Q: What does r2SCAN+rVV10 with HSE06 band edges give for Pmmn Cu3Al(001) on P-3m1 MgBr2(0001), fit 2 (remark: this method failed a lab check: a barrier's change between two metals on one substrate)?
A: The electron barrier is 1.86 eV and the hole barrier is 3.60 eV.

Task: estimate the r2SCAN result for Co₃CuSi₈ [Pm3̄m].
Answer: formation energy -0.30 eV/atom

Task: estimate the r2SCAN result for Zn8TeSe2S5 [P-42m].
Answer: shear modulus 32 GPa and Young's modulus 84 GPa

Q: What does r2SCAN give for normal spinel Mg2SnO4 [Fd-3m]?
A: The bulk modulus is 158 GPa.

Q: What does r2SCAN+rVV10 with HSE06 band edges give for LiF(100) [Fm3̄m] on CaO(100) [Fm3̄m]?
A: The valence offset (film less substrate) is -4.35 eV and the conduction offset (film less substrate) is 2.18 eV.

Q: What does r2SCAN+rVV10 give for KCl(100) [Fm3̄m]/Zn₂SnO₄(001) [Imma] [spinel (100)]?
A: The work of separation is 0.739 J/m², the shortest distance across is 2.36 Å and the interface dipole is -0.782 eV.

Q: What does r2SCAN+rVV10 give for Mo(110) [Im3̄m]/YPO₄(100) [I4₁/amd], lattice match 2 (remark: this method failed a lab check: work of separation)?
A: The work of separation is 1.07 J/m².

Q: What does r2SCAN+rVV10 give for WC(101̄0) [P6̄m2]/W₂C(101) [Pbcn], lattice match 2?
A: The work of separation is 5.01 J/m², the shortest distance across is 1.56 Å and the contact potential is 0.820 eV.

Q: What does r2SCAN+rVV10 give for YGa₃ [P6₃/mmc] (partner: Al(001))?
A: The work of adhesion to Al(001) by r2SCAN+rVV10 is 1.74 J/m².

Task: estimate the r2SCAN+rVV10 result for CaS(100) [Fm3̄m]/CuInSe₂(110) [I4̄2d].
Answer: work of separation 0.569 J/m², shortest distance across 2.33 Å and interface dipole -1.45 eV

Task: estimate the r2SCAN+rVV10 result for Co₂MnSi(110) [Fm3̄m]/CaTiO₃(001) [Pnma] (remark: this method failed a lab check: work of separation).
Answer: work of separation 1.36 J/m²

Q: What does r2SCAN+rVV10 with HSE06 band edges give for CaGeN₂(110) [I4̄2d] on Ga₂Te₅(100) [I4/m]?
A: The valence offset (film less substrate) is 0.255 eV and the conduction offset (film less substrate) is 2.77 eV.